{"compound": "Ni9SiSb2", "space_group": "P4/mmm", "method": "DFT (r2SCAN)", "volumetric mass density [g cm⁻³]": 9.34, "E_hull (compound itself excluded from the hull) [meV atom⁻¹]": 40, "crystal binding energy relative to isolated atoms [eV/atom]": 4.49, "total density of states (TDOS) at E_F [per eV per atom]": 0.64}
{"compound": "CrB-type YGe", "method": "DFT (r2SCAN)", "volumetric mass density [g cm⁻³]": 5.90, "E_hull (compound itself excluded from the hull) [meV atom⁻¹]": -37, "crystal binding energy relative to isolated atoms [eV/atom]": 4.98, "total density of states (TDOS) at E_F [per eV per atom]": 0.44}
{"compound": "Rh4Sc3", "space_group": "R-3", "method": "r²SCAN+rVV10", "volumetric mass density [g cm⁻³]": 8.18, "E_hull (compound itself excluded from the hull) [meV atom⁻¹]": 26, "crystal binding energy relative to isolated atoms [eV/atom]": 6.05, "total density of states (TDOS) at E_F [per eV per atom]": 0.56}
{"compound": "Co3FeYB", "space_group": "P6/mmm", "method": "DFT (r2SCAN)", "volumetric mass density [g cm⁻³]": 7.31, "E_hull (compound itself excluded from the hull) [meV atom⁻¹]": 74, "crystal binding energy relative to isolated atoms [eV/atom]": 5.11, "total density of states (TDOS) at E_F [per eV per atom]": 0.69}